According to MACE-MPA-0+D3(BJ) (machine-learned potential), a neutral O vacancy (site 2 of 3) in Mg3H4O5 [P-3m1] (48-atom cell, from the pure elements) has an energy of formation of 4.54 eV.

At the PBE0 level, the (11-20) facet of rhombohedral ordered GaP₀.₅As₀.₂₅Sb₀.₂₅ [R3m, No. 160] (film 10.2 angstroms in thickness) shows an ionization potential of 5.54 eV.

According to PBEsol, the (100) facet of tetragonal YSc₂InN₄ [I-4m2, No. 119] (film 6.9 angstroms in thickness) has a conduction band minimum below the vacuum level of 2.89 eV.

At the revPBE+D3 level, KNa [Pm-3m] shows a volume of 55.2 Å³/atom.

According to r2SCAN, the (110) facet of orthorhombic ordered Hf₀.₅Ti₀.₅Si₂ [F222, No. 22] (film 8.5 angstroms in thickness) has a N(E) within ~0.2 eV of E_F of 0.544 states/eV per atom.

At the PBE+D3 level, the (10-10) facet of wurtzite ZnS [P6₃mc, No. 186] (film 6.6 angstroms in thickness) (remark: doubtful: it includes the strain energy of another functional's geometry) shows a surface energy per unit area of 0.62 J/m².

At the r²SCAN+rVV10 level, a P dopant on a S site (next to 3 Zr) in trigonal ordered Zr₀.₅Ti₀.₅S₂ [P-3m1, No. 164] (1/16 substitution) (remark: doubtful) shows a M_tot per cell of 0.312 Bohr magnetons and a highest spin magnetic moment among all atomic sites of 0.074 Bohr magnetons.

At the PBE+D3(BJ) level, a Sb dopant on a W site in trigonal ordered Mo₀.₅W₀.₅S₂ [P-3m1, No. 164] (1/8 substitution) shows a unit-cell parameter a of 3.187 Å, a cell parameter along the c axis of 24.07 Å, a mean dopant-site bond length (CN = 6) of 2.522 Å and a per-atom volume change ΔV/V_0 of 1.740 %.

According to r²SCAN+rVV10, the neutral Se vacancy in 2H-MoSSe (24-atom host supercell, chemical potentials taken from the elemental phases) (remark: doubtful: it includes the strain energy of another functional's geometry) has an energy of formation of 2.94 eV.

According to PBEsol, PtPd3Ni2Si3 [Amm2] has a volume of 13.0 Å³/atom.

According to PBE, Cd4Mg2S5Te [P3m1] has a unit-cell parameter a of 4.225 Å and a cell parameter along the c axis of 20.71 Å.

At the PBEsol level, Ga substituting for Al (next to 8 Rh) in IrRh4Al5 [P4/m] (1 in 15) (remark: doubtful) shows a N(E) within ~0.4 eV of E_F of 0.282 states/eV per atom.